Calculated properties

O interstitial in amorphous In-Ga-Zn-O (In:Ga:Zn = 4:2:3), site-averaged
functional: DD-PBE0 + transition-state theory with r²SCAN prefactors
remark: a learned potential made the glass; not checked against measurements; it may sooner change its charge at most sites; a lower hop is often missed
decimal logarithm of the lowest-barrier hop rate per second for the O–O dimer bond shifting to another pair of O, charge 0, at 100 °C: -5.8
decimal logarithm of the lowest-barrier hop rate per second for the O–O dimer bond shifting to another pair of O, charge 0, at 250 °C: -0.5
decimal logarithm of the lowest-barrier hop rate per second for the O–O dimer bond shifting to another pair of O, charge 0, at 400 °C: 2.5

amorphous In-Zn-O with In:Zn = 1:3, O atom (bonded to 4 Zn; 2.95 Å from the defect) at an O vacancy holding one H (charge +1; as H on metal; the missing O was bonded to 1 In and 3 Zn; nearest metals Zn at 1.7 Å, Zn at 2.2 Å, In at 2.2 Å, Zn at 2.5 Å and Zn at 3.2 Å)
functional: r2SCAN meta-GGA
remark: not checked against measurements; a learned potential made the glass; without the cell's charged background, about 0.2 eV higher per unit of positive charge; with the core hole its sign may differ
initial-state ΔBE(O 1s) vs. the O mean in the defect-free film: -0.10 eV
initial-state O 1s core-level binding energy shift relative to the same atom in the defect-free structure: 0.18 eV

a Ge dangling bond (backed by two Ge and one O) near the interface of GeO2 on Ge(001), 0.9 Å into the Ge from interface 1, total charge 0, reaction: among the atoms of Ge-H + HCl, a step that breaks Ge-H and O-H and forms Ge-Cl and H-H
functional: r2SCAN meta-GGA
remark: one path at one site in one model; the products have a lower arrangement; not checked against measurements
energy of the final state relative to the initial state: 0.98 eV

ferroelectric orthorhombic HfO2, Vac(O)–Mg(Hf), charge -1, spin 1/2, on the O site with 3 Hf at a mean 2.10 Å, about C1 symmetry, nucleus: O with 4 Hf at 2.06 to 2.25 Å, 5.46 Å from the atom with the most spin
functional: HSE06 hybrid DFT
remark: the electron may be partly the host's own
oxygen-17 hyperfine interaction tensor eigenvalue closest to zero: -10.2 MHz
oxygen-17 hyperfine interaction tensor eigenvalue with the middle absolute value: -10.3 MHz
principal component of A(¹⁷O) with the largest absolute value: -15.1 MHz
core contribution to the ¹⁷O Fermi contact term: 1.03 MHz

SiH2I2* dissociation to SiHI2* + H* on the (112) face of Si-terminated tetragonal MoSi2 carrying 4.0 N(CH3)2 per nm², in-plane cell area 1.24 nm²
functional: r²SCAN+rVV10//rev-vdW-DF2
remark: the same calculation in rev-vdW-DF2 missed its lab check on clean surfaces' barriers; it binds differently on the clean surface
ΔETS relative to the clean surface (gas-phase reference for both): 0.89 eV

Tl-substituted 4H-SiC (P63mc, 2.78% of C atoms replaced, dopant density 1.3×10²¹ cm⁻³), neutral impurity under periodic boundary conditions, hexagonal-layer site surrounded by 4 Si, site-symmetry group 3m, cell held at the undoped r2SCAN lattice, without spin-orbit coupling
functional: TASK on r²SCAN geometries
remark: not checked against measurements; another form is close in energy, and other methods may prefer it
calculated mean energy of the second-lowest majority-spin in-gap impurity band relative to the VBM: 1.61 eV
calculated E_min − E_VBM of the second-lowest majority-spin impurity band in the gap: 1.36 eV
calculated upper edge of the second-lowest majority-spin in-gap impurity band relative to the VBM: 2.36 eV
fractional occupancy of the second-lowest impurity band in the band gap, majority spin: 97 %
Tl projection of the second majority-spin impurity band up from the bottom of the gap: 32 %
proportion of the second-lowest in-gap impurity band localised on the neighbours of Tl (majority spin): 25 %

InSb, Au(In) center
functional: r²SCAN+rVV10 with HSE06 band edges
remark: a charge may not be stable; this method missed its lab check
lowest thermodynamically stable charge state: -2 e

GaN, Vac(Ga)–O(N), net spin moment: 1 μB for charge -1, 0 μB for charge -2
functional: r2SCAN meta-GGA
remark: such values missed their lab check
emission linewidth at 0 K for hole capture by the -2 charge state: 0.30 eV